TiSi₂ (space group No. 63), self-supporting film (orientation (010), thickness 4.96 nm), 36 atomic layers, both faces Si-terminated and cut 1.99 Å above the next Ti layer, 300 K, current along [100]
functional: r2SCAN
remark: not checked against measurements
ballistic electrical conductance per unit width with a rigid -0.2 eV shift of the Fermi level: 26.4 G₀/nm
ballistic electrical conductance per unit width with a rigid -0.1 eV shift of the Fermi level: 25.4 G₀/nm
ballistic electrical conductance per unit width with a rigid +0.1 eV shift of the Fermi level: 21.8 G₀/nm
ballistic electrical conductance per unit width with a rigid +0.2 eV shift of the Fermi level: 21.4 G₀/nm

NbP (space group No. 109), self-supporting film (orientation (112), thickness 1.09 nm), 10 atomic layers, unlike faces with the top one Nb-terminated, with 3.4 Cl atoms/nm² adsorbed in an ordered layer on the top face, 300 K, current along [11-1]
functional: PBEsol + non-self-consistent spin-orbit coupling on rescaled r²SCAN geometries
remark: not checked against measurements; functionals differ widely on its moments
ballistic conductance per unit width: 2.72 G₀/nm
ballistic electrical conductance divided by cross-section area: 0.194 ×10¹⁵ S/m²
per-area ballistic conductance ratio (G/A)/(G/A)_bulk: 5.51
CRTA conductivity divided by the bulk value at identical τ: 3.44
ballistic conductance normalized to the clean-film value in the same crystallographic direction: 1.17

IrSi (space group No. 62), self-supporting film (orientation (101), thickness 0.83 nm), 12 atomic layers, both faces Ir-terminated and cut 0.21 Å above the next Si layer, 300 K, current along [10-1]
functional: r2SCAN
remark: not checked against measurements; magnetic here, unlike the bulk, perhaps spuriously; functionals differ widely on its moments
ballistic electrical conductance per unit width with a rigid -0.2 eV shift of the Fermi level: 3.68 G₀/nm
ballistic electrical conductance per unit width with a rigid -0.1 eV shift of the Fermi level: 3.60 G₀/nm
ballistic electrical conductance per unit width with a rigid +0.1 eV shift of the Fermi level: 4.01 G₀/nm
ballistic electrical conductance per unit width with a rigid +0.2 eV shift of the Fermi level: 3.85 G₀/nm

Nb₃Al (space group No. 223), self-supporting film (orientation (100), thickness 1.24 nm), 9 atomic layers, both faces Al/Nb-terminated, 300 K, current along the more conductive in-plane <100> axis
functional: r2SCAN
remark: not checked against measurements; magnetic here, unlike the bulk, perhaps spuriously; functionals differ widely on its moments
ballistic electrical conductance per unit width with a rigid -0.2 eV shift of the Fermi level: 8.35 G₀/nm
ballistic electrical conductance per unit width with a rigid -0.1 eV shift of the Fermi level: 9.01 G₀/nm
ballistic electrical conductance per unit width with a rigid +0.1 eV shift of the Fermi level: 7.74 G₀/nm
ballistic electrical conductance per unit width with a rigid +0.2 eV shift of the Fermi level: 7.75 G₀/nm

ZrSi₂ (space group No. 63), self-supporting film (orientation (010), thickness 2.48 nm), 16 atomic layers, both faces Si-terminated and cut 2.14 Å above the next Zr layer, 300 K, current along [100]
functional: PBEsol on rescaled r²SCAN geometries
remark: not checked against measurements
ballistic electrical conductance per unit width with a rigid -0.2 eV shift of the Fermi level: 14.2 G₀/nm
ballistic electrical conductance per unit width with a rigid -0.1 eV shift of the Fermi level: 13.6 G₀/nm
ballistic electrical conductance per unit width with a rigid +0.1 eV shift of the Fermi level: 12.1 G₀/nm
ballistic electrical conductance per unit width with a rigid +0.2 eV shift of the Fermi level: 12.9 G₀/nm

TaN (space group No. 225), self-supporting film (orientation (111), thickness 1.14 nm), 9 atomic layers, both faces Ta-terminated, 300 K, current along [1-21]
functional: PBEsol + non-self-consistent spin-orbit coupling on rescaled r²SCAN geometries
remark: not checked against measurements
ballistic electrical conductance per unit width with a rigid -0.2 eV shift of the Fermi level: 11.7 G₀/nm
ballistic electrical conductance per unit width with a rigid -0.1 eV shift of the Fermi level: 12.8 G₀/nm
ballistic electrical conductance per unit width with a rigid +0.1 eV shift of the Fermi level: 13.3 G₀/nm
ballistic electrical conductance per unit width with a rigid +0.2 eV shift of the Fermi level: 14.0 G₀/nm

NiSi (space group Pnma), free-standing 1.11 nm thick (001) film, 16 atomic layers, both faces Si-terminated and cut 0.59 Å above the next Ni layer, with 5.9 H atoms/nm² adsorbed in an ordered layer on the top face, 300 K, current along [100]
functional: r2SCAN
remark: not checked against measurements
ballistic electrical conductance per unit width with a rigid -0.2 eV shift of the Fermi level: 5.10 G₀/nm
ballistic electrical conductance per unit width with a rigid -0.1 eV shift of the Fermi level: 4.96 G₀/nm
ballistic electrical conductance per unit width with a rigid +0.1 eV shift of the Fermi level: 6.16 G₀/nm
ballistic electrical conductance per unit width with a rigid +0.2 eV shift of the Fermi level: 6.10 G₀/nm

Re (space group No. 194), self-supporting film (orientation (0001), thickness 1.12 nm), 5 atomic layers, 300 K, current along [11-20]
functional: PBEsol + non-self-consistent spin-orbit coupling on rescaled r²SCAN geometries
remark: not checked against measurements
ballistic conductance per unit width: 17.2 G₀/nm
ballistic electrical conductance divided by cross-section area: 1.20 ×10¹⁵ S/m²
per-area ballistic conductance ratio (G/A)/(G/A)_bulk: 1.23
CRTA conductivity divided by the bulk value at identical τ: 1.35

Al₃Ir (space group No. 194), self-supporting film (orientation (0001), thickness 3.1 nm), 24 atomic layers, both faces Al-terminated and cut 1.32 Å above the next Al/Ir layer, 300 K, current along [11-20]
functional: RPBE on rescaled r²SCAN geometries
remark: not checked against measurements
ballistic conductance per unit width: 12.3 G₀/nm
ballistic electrical conductance divided by cross-section area: 0.305 ×10¹⁵ S/m²
per-area ballistic conductance ratio (G/A)/(G/A)_bulk: 1.18
CRTA conductivity divided by the bulk value at identical τ: 1.24
ratio of majority-spin to total ballistic conductance: 58 %

Os (space group P63/mmc), free-standing 3.01 nm thick (11-20) film, 22 atomic layers, 300 K, current along [1-100]
functional: RPBE on rescaled r²SCAN geometries
remark: not checked against measurements; functionals differ widely on its moments
ballistic electrical conductance per unit width with a rigid -0.2 eV shift of the Fermi level: 24.8 G₀/nm
ballistic electrical conductance per unit width with a rigid -0.1 eV shift of the Fermi level: 25.0 G₀/nm
ballistic electrical conductance per unit width with a rigid +0.1 eV shift of the Fermi level: 25.8 G₀/nm
ballistic electrical conductance per unit width with a rigid +0.2 eV shift of the Fermi level: 25.2 G₀/nm

NbAs (space group No. 109), self-supporting film (orientation (100), thickness 0.69 nm), 4 atomic layers, with 2.4 F atoms/nm² adsorbed in an ordered layer on the top face, 300 K, current along [010]
functional: PBEsol + non-self-consistent spin-orbit coupling on rescaled r²SCAN geometries
remark: not checked against measurements; a slightly lower magnetic state may exist
ballistic conductance per unit width: 3.12 G₀/nm
ballistic electrical conductance divided by cross-section area: 0.351 ×10¹⁵ S/m²
per-area ballistic conductance ratio (G/A)/(G/A)_bulk: 7.56
CRTA conductivity divided by the bulk value at identical τ: 3.81

Cu (space group Fm-3m), free-standing 1.14 nm thick (110) film, 9 atomic layers, with 5.5 F atoms/nm² adsorbed in an ordered layer on the top face, 300 K, current along [1-10]
functional: r2SCAN
remark: not checked against measurements
ballistic electrical conductance per unit width with a rigid -0.2 eV shift of the Fermi level: 11.6 G₀/nm
ballistic electrical conductance per unit width with a rigid -0.1 eV shift of the Fermi level: 12.9 G₀/nm
ballistic electrical conductance per unit width with a rigid +0.1 eV shift of the Fermi level: 12.3 G₀/nm
ballistic electrical conductance per unit width with a rigid +0.2 eV shift of the Fermi level: 11.0 G₀/nm

Ta2N (space group P-3m1), free-standing 1.47 nm thick (0001) film, 9 atomic layers, both faces Ta-terminated and cut 1.26 Å above the next N layer, 300 K, current along [1-100]
functional: PBEsol on rescaled r²SCAN geometries
remark: not checked against measurements
ballistic electrical conductance per unit width with a rigid -0.2 eV shift of the Fermi level: 12.5 G₀/nm
ballistic electrical conductance per unit width with a rigid -0.1 eV shift of the Fermi level: 11.4 G₀/nm
ballistic electrical conductance per unit width with a rigid +0.1 eV shift of the Fermi level: 9.32 G₀/nm
ballistic electrical conductance per unit width with a rigid +0.2 eV shift of the Fermi level: 10.4 G₀/nm

Ni (space group No. 225), self-supporting film (orientation (110), thickness 0.73 nm), 6 atomic layers, 300 K, current along [1-10]
functional: r²SCAN on rescaled PBEsol geometries
remark: not checked against measurements
ballistic electrical conductance per unit width with a rigid -0.2 eV shift of the Fermi level: 14.2 G₀/nm
ballistic electrical conductance per unit width with a rigid -0.1 eV shift of the Fermi level: 15.0 G₀/nm
ballistic electrical conductance per unit width with a rigid +0.1 eV shift of the Fermi level: 14.7 G₀/nm
ballistic electrical conductance per unit width with a rigid +0.2 eV shift of the Fermi level: 14.6 G₀/nm

Al₂Sc (space group No. 227), self-supporting film (orientation (111), thickness 1.53 nm), 13 atomic layers, both faces Al-terminated and cut 1.64 Å above the next Sc layer, 300 K, current along [10-1]
functional: RPBE on rescaled r²SCAN geometries
remark: not checked against measurements
ballistic electrical conductance per unit width with a rigid -0.2 eV shift of the Fermi level: 10.8 G₀/nm
ballistic electrical conductance per unit width with a rigid -0.1 eV shift of the Fermi level: 9.21 G₀/nm
ballistic electrical conductance per unit width with a rigid +0.1 eV shift of the Fermi level: 8.12 G₀/nm
ballistic electrical conductance per unit width with a rigid +0.2 eV shift of the Fermi level: 6.69 G₀/nm

Ta2Si (space group I4/mcm), free-standing 0.41 nm thick (100) film, 4 atomic layers, both faces Si-terminated, 300 K, current along [010]
functional: r2SCAN
remark: not checked against measurements
ballistic electrical conductance per unit width with a rigid -0.2 eV shift of the Fermi level: 2.68 G₀/nm
ballistic electrical conductance per unit width with a rigid -0.1 eV shift of the Fermi level: 2.37 G₀/nm
ballistic electrical conductance per unit width with a rigid +0.1 eV shift of the Fermi level: 2.49 G₀/nm
ballistic electrical conductance per unit width with a rigid +0.2 eV shift of the Fermi level: 2.63 G₀/nm

Al₃Zr (space group No. 139), self-supporting film (orientation (110), thickness 0.42 nm), D023 structure, 3 atomic layers, both faces Al-terminated, 300 K, current along [1-1-1]
functional: PBEsol on rescaled r²SCAN geometries
remark: not checked against measurements; partly reconstructed from the ideal cut; very sensitive to the Fermi level
ballistic electrical conductance per unit width with a rigid -0.2 eV shift of the Fermi level: 2.63 G₀/nm
ballistic electrical conductance per unit width with a rigid -0.1 eV shift of the Fermi level: 2.28 G₀/nm
ballistic electrical conductance per unit width with a rigid +0.1 eV shift of the Fermi level: 1.69 G₀/nm
ballistic electrical conductance per unit width with a rigid +0.2 eV shift of the Fermi level: 1.64 G₀/nm

TiAl (space group No. 123), self-supporting film (orientation (111), thickness 2.31 nm), indices of the four-atom cell, 10 atomic layers, 300 K, current along [11-2]
functional: RPBE on rescaled r²SCAN geometries
remark: not checked against measurements; a lower magnetic state may have been missed; functionals differ widely on its moments
ballistic conductance per unit width: 13.5 G₀/nm
ballistic electrical conductance divided by cross-section area: 0.447 ×10¹⁵ S/m²
per-area ballistic conductance ratio (G/A)/(G/A)_bulk: 0.560
CRTA conductivity divided by the bulk value at identical τ: 0.360
ratio of majority-spin to total ballistic conductance: 56 %

Co (space group P63/mmc), free-standing 0.79 nm thick (0001) film, 4 atomic layers, with 9.6 Cl atoms/nm² adsorbed in an ordered layer on the top face, 300 K, current along [1-100]
functional: PBEsol
remark: not checked against measurements; a lower magnetic state may have been missed; the adsorbed atoms are so close that they probably repel and overlap
ballistic conductance per unit width: 11.4 G₀/nm
ballistic electrical conductance divided by cross-section area: 1.12 ×10¹⁵ S/m²
per-area ballistic conductance ratio (G/A)/(G/A)_bulk: 1.03
CRTA conductivity divided by the bulk value at identical τ: 1.06
ratio of majority-spin to total ballistic conductance: 47 %
ballistic conductance normalized to the clean-film value in the same crystallographic direction: 0.928

WSi2 (space group I4/mmm), free-standing 1.14 nm thick (110) film, 5 atomic layers, with 5.6 N atoms/nm² adsorbed in an ordered layer on the top face, 300 K, current along [1-10]
functional: PBEsol + non-self-consistent spin-orbit coupling on rescaled r²SCAN geometries
remark: not checked against measurements
ballistic conductance per unit width: 6.41 G₀/nm
ballistic electrical conductance divided by cross-section area: 0.438 ×10¹⁵ S/m²
per-area ballistic conductance ratio (G/A)/(G/A)_bulk: 3.32
CRTA conductivity divided by the bulk value at identical τ: 1.35
ballistic conductance normalized to the clean-film value in the same crystallographic direction: 1.02

RuSi (space group No. 221), self-supporting film (orientation (100), thickness 3.06 nm), 21 atomic layers, both faces Si-terminated, 300 K, current along [010]
functional: r2SCAN
remark: not checked against measurements
ballistic electrical conductance per unit width with a rigid -0.2 eV shift of the Fermi level: 20.6 G₀/nm
ballistic electrical conductance per unit width with a rigid -0.1 eV shift of the Fermi level: 20.2 G₀/nm
ballistic electrical conductance per unit width with a rigid +0.1 eV shift of the Fermi level: 17.9 G₀/nm
ballistic electrical conductance per unit width with a rigid +0.2 eV shift of the Fermi level: 17.2 G₀/nm

TaAs (space group No. 109), self-supporting film (orientation (001), thickness 1.17 nm), 8 atomic layers, unlike faces with the top one Ta-terminated, with 8.4 O atoms/nm² adsorbed in an ordered layer on the top face, 300 K, current along the less conductive in-plane <100> axis
functional: r2SCAN
remark: not checked against measurements
ballistic electrical conductance per unit width with a rigid -0.2 eV shift of the Fermi level: 5.93 G₀/nm
ballistic electrical conductance per unit width with a rigid -0.1 eV shift of the Fermi level: 5.24 G₀/nm
ballistic electrical conductance per unit width with a rigid +0.1 eV shift of the Fermi level: 3.65 G₀/nm
ballistic electrical conductance per unit width with a rigid +0.2 eV shift of the Fermi level: 3.54 G₀/nm

TiSi (space group No. 62), self-supporting film (orientation (010), thickness 1.45 nm), 8 atomic layers, 300 K, current along [100]
functional: PBEsol on rescaled r²SCAN geometries
remark: not checked against measurements
ballistic conductance per unit width: 3.97 G₀/nm
ballistic electrical conductance divided by cross-section area: 0.213 ×10¹⁵ S/m²
per-area ballistic conductance ratio (G/A)/(G/A)_bulk: 0.839
CRTA conductivity divided by the bulk value at identical τ: 0.482

PdSi (space group No. 62), self-supporting film (orientation (010), thickness 0.86 nm), 5 atomic layers, 300 K, current along [100]
functional: PBEsol + non-self-consistent spin-orbit coupling on rescaled r²SCAN geometries
remark: not checked against measurements
ballistic electrical conductance per unit width with a rigid -0.2 eV shift of the Fermi level: 5.74 G₀/nm
ballistic electrical conductance per unit width with a rigid -0.1 eV shift of the Fermi level: 5.60 G₀/nm
ballistic electrical conductance per unit width with a rigid +0.1 eV shift of the Fermi level: 4.93 G₀/nm
ballistic electrical conductance per unit width with a rigid +0.2 eV shift of the Fermi level: 4.18 G₀/nm